Calculated properties

Q: What does PBEsol give for the band of the umbrella of GeH3 bonded to Ge (one mode per cell) at the reacting site after the step GeH4(g) → GeH3* + H* (at the two atoms of one dimer (bare Si and bare Ge)) on otherwise H-covered Si(001)-2×1 (2.4 nm² cell) (remark: not checked against measurements; the product may have lower forms; rough, from few k-points)?
A: The in-plane IR intensity per cell (x + y) is 150 km/mol.

Q: What does r2SCAN+rVV10 give for the band of the Si-O stretch of OH bonded to Si (mixed with the bend of OH bonded to Si; motion of the slab's own bonds; 4 modes per cell) at the reacting site before the step O-H* + Hf(MeCp)2Me(OMe) → O-Hf(MeCp)2(OMe)* + CH4 on α-cristobalite SiO2(101) with 4.9 single silanols per nm² (1.6 nm² cell) (remark: not checked against measurements)?
A: The infrared band strength per cell for out-of-plane polarisation is 370 km/mol.

Task: estimate the PBEsol result for the band of the antisymmetric N-H stretch of weakly hydrogen-bonded NH2 bonded to Si (2 modes per cell) at the reacting site before the step N-H* + SiH3(NiPr2) → N-SiH3* + HNiPr2 on β-Si3N4(0001) with surface densities of 6.0 nm⁻² for NH2 and 6.0 nm⁻² for NH (simulation cell of 1.5 nm²) (remark: not checked against measurements).
Answer: infrared band strength per cell for out-of-plane polarisation 15 km/mol